Simulation summary

PET-MAD-S 1.6 (machine-learned potential) run on rhombohedral GeBi2Te4 (R3m), R3m order with 30% unlike pairs (remark: doubtful: it includes the strain energy of another functional's geometry) finished: formation energy = -0.20 eV/atom; vs observed: GeBi2Te4 (R-3m): formation enthalpy -114 kJ/mol
DFT (r2SCAN) run on orthorhombic GaPtMo (Cmmm) finished: formation energy = -0.23 eV/atom
DFT (PBEsol) run on cubic Mo12As3P (Fm-3) finished: formation energy = -0.10 eV/atom
TM run on rhombohedral CaPb4Te5 (R-3m) (remark: doubtful: it includes the strain energy of another functional's geometry) finished: formation energy = -0.64 eV/atom
PET-OMAD-S (machine-learned potential) run on orthorhombic SnGaZnSb3 (Imm2) finished: formation energy = -0.03 eV/atom
hybrid DFT (HSE06) run on rhombohedral Be4HgSe2Te3 (R3m) finished: formation energy = -0.47 eV/atom
MS0 run on tetragonal NiFe3 (P4/mmm) finished: formation energy = -0.03 eV/atom
DFT (r2SCAN) run on SrNbS3 (Pm-3m) finished: formation energy = -1.57 eV/atom
r2SCAN+rVV10 run on orthorhombic Sn5STe4 (Imm2) (remark: doubtful: it includes the strain energy of another functional's geometry) finished: formation energy = -0.30 eV/atom
r2SCAN+rVV10 run on monoclinic Zn2Cu9 (C2/m) (remark: doubtful: it includes the strain energy of another functional's geometry) finished: formation energy = -0.05 eV/atom
DFT (PBEsol) run on monoclinic Pb3SeSI2 (Cm) finished: formation energy = -0.64 eV/atom
DFT (PBEsol) run on monoclinic AuAgK2Rb2As2 (Pm) finished: formation energy = -0.41 eV/atom
DFT (r2SCAN) run on monoclinic GeBiSbSe4 (Pm), Pm order with 67% unlike pairs (remark: doubtful: it includes the strain energy of another functional's geometry) finished: formation energy = -0.27 eV/atom
hybrid DFT (HSE06) run on hexagonal Pd2NiCo (P-6m2) finished: formation energy = -0.19 eV/atom
SOGGA11 run on rhombohedral Sc6TeO12 (R-3) (remark: doubtful: it includes the strain energy of another functional's geometry) finished: formation energy = -2.63 eV/atom
DFT (PBEsol) run on MgInB4 (P6/mmm) finished: formation energy = 0.20 eV/atom
DFT (PBEsol) run on orthorhombic Ca4N2Se (Cmcm) finished: formation energy = -1.21 eV/atom
PET-OMat-S (machine-learned potential) run on GdY2Zn6Al6 (Fmmm) finished: formation energy = -0.41 eV/atom
WC run on YFe2C6 (P-31m) (remark: doubtful: it includes the strain energy of another functional's geometry) finished: formation energy = 1.10 eV/atom
TM run on monoclinic GaPt2S3 (Cm) (remark: doubtful: it includes the strain energy of another functional's geometry) finished: formation energy = -0.30 eV/atom
SevenNet-0 (machine-learned potential) run on eta-UO3 finished: formation energy = -3.07 eV/atom; vs observed: UO3 (orthorhombic): formation enthalpy -1223.8 kJ/mol (298 K)
RPA@r2SCAN run on rhombohedral Nb2GeSe2 (R-3m) finished: formation energy = -0.58 eV/atom
SevenNet-l3i5 (machine-learned potential) run on tetragonal RhNi4 (I4/m) finished: formation energy = 0.03 eV/atom
RPA@r2SCAN run on cubic AlAgPtSc (F-43m) finished: formation energy = -0.76 eV/atom
DFT (LDA) run on In3CdBi (P21/m) (remark: doubtful: it includes the strain energy of another functional's geometry) finished: formation energy = 0.04 eV/atom
DFT (PBEsol) run on SrCa3SiGe (Cm) finished: formation energy = -0.56 eV/atom
MACE-MPA-0 (machine-learned potential) run on rhombohedral WVTi3N5 (R3m) finished: formation energy = -1.28 eV/atom
rSCAN run on trigonal WGaInO6 (P-31c) (remark: doubtful: it includes the strain energy of another functional's geometry) finished: formation energy = -2.09 eV/atom
PET-OMat-S (machine-learned potential) run on rhombohedral LuAgS2 (R-3m) finished: formation energy = -1.28 eV/atom
TPSS run on monoclinic KO3Cl (P21/m) (remark: doubtful: it includes the strain energy of another functional's geometry) finished: formation energy = -0.67 eV/atom; vs observed: formation enthalpy -397.73 kJ/mol (298.15 K)
DFT (LDA) run on cubic Co4RuMo (F-43m) (remark: doubtful) finished: formation energy = -0.01 eV/atom
DFT (PBEsol) run on triclinic Pd2La3CaSi2 (P1) finished: formation energy = -0.71 eV/atom